DFT results

When Co on the Ti site (CoTi) in antiferrodistortive SrTiO3 (charge -1, spin 2, about C1 symmetry, nucleus: Co with 6 O at 1.85 to 2.03 Å, part of the defect and with the most spin) is calculated with HSE06 (remark: transition-metal guests' couplings missed their lab check; the ground state is unsure; some of the distortion may be the host's own; the orbital term is left out, and may be large), the cobalt-59 hyperfine interaction tensor eigenvalue closest to zero is -66.7 MHz, the ⁵⁹Co HFC principal value Aii of intermediate magnitude is -205 MHz, the ⁵⁹Co A-tensor principal component (largest in magnitude) is -206 MHz and the cobalt-59 Fermi contact coupling due to core polarisation is -207 MHz.